r2SCAN on HSE06 geometries predicts that N-site P in beta-trisilicon tetranitride (charge -1, spin 1/2, on the N site with 3 Si at a mean 1.74 Å, about C1 symmetry, nucleus: N with 3 Si at 1.70 to 1.75 Å, 1.75 Å from the atom with the most spin) (remark: this charge is never the stable one; in a test radical the isotropic part was over 25% off the all-electron value) has a ¹⁴N Fermi contact hyperfine constant of 81.8 MHz and a nitrogen-14 anisotropic hyperfine parameter (A∥ − a)/2 of 3.49 MHz.